First-principles data

In3SeBr7 in P3m1 by r2SCAN+rVV10 => exfoliation energy 12.7 meV/Å², exfoliation energy 60 meV/atom, layer step in vacuum level 0.02 eV, layer thickness between outermost nuclei 3.20 Å, layer strain when freed 0.0 %
molybdenum dichloride dioxide (MoO2Cl2) in Pmm2 by r2SCAN+rVV10 => exfoliation energy 5.6 meV/Å², exfoliation energy 17 meV/atom, exfoliation energy from a better stacking 11.4 meV/Å², layer ionisation energy 8.29 eV
Ti2CBi in Pmmn by r2SCAN+rVV10 => exfoliation energy 30.4 meV/Å², exfoliation energy 50 meV/atom, layer states at Fermi level 0.38 per eV per atom, layer work function 4.15 eV, layer thickness between outermost nuclei 7.50 Å
TlWOCl4 in C2/m by r2SCAN+U+rVV10 => exfoliation energy 14.8 meV/Å², exfoliation energy 60 meV/atom, layer ionisation energy 6.94 eV
YCo in R-3m by r2SCAN+rVV10 => exfoliation energy 104.7 meV/Å², exfoliation energy 343 meV/atom, layer states at Fermi level 0.90 per eV per atom, layer work function 3.05 eV, layer net moment 1.9 μB per formula unit
MnRhBi3 in Cmmm by r2SCAN+rVV10 => exfoliation energy 33.0 meV/Å², exfoliation energy 120 meV/atom, layer states at Fermi level 0.46 per eV per atom, layer work function 3.95 eV, layer thickness between outermost nuclei 4.40 Å
Sr2PdGe in R3m by r2SCAN+rVV10 => exfoliation energy 36.1 meV/Å², exfoliation energy 152 meV/atom, layer states at Fermi level 0.40 per eV per atom, layer work function 2.67 eV, layer thickness between outermost nuclei 3.71 Å
silicon phosphide (SiP) in Cmc21 by r2SCAN+rVV10 => exfoliation energy 16.3 meV/Å², exfoliation energy 49 meV/atom, layer ionisation energy 6.06 eV, layer electron affinity 3.91 eV
Pa2SCl8 in C2/m by r2SCAN+rVV10 => exfoliation energy 5.1 meV/Å², exfoliation energy 26 meV/atom, exfoliation energy from a better stacking 8.5 meV/Å²
thallium tellurite (Tl2TeO3) in P21/c by r2SCAN+rVV10 => exfoliation energy 24.9 meV/Å², exfoliation energy 89 meV/atom, exfoliation energy without relaxing the layer 30.1 meV/Å²
Ni11Ge2Se4 in P4mm by r2SCAN+rVV10 => exfoliation energy 30.9 meV/Å², exfoliation energy 23 meV/atom, layer states at Fermi level 0.45 per eV per atom, layer step in vacuum level 0.11 eV, layer net moment 0.12 μB per formula unit
SnSeS in P63mc by r2SCAN+rVV10 => exfoliation energy 16.9 meV/Å², exfoliation energy 68 meV/atom, layer step in vacuum level 0.30 eV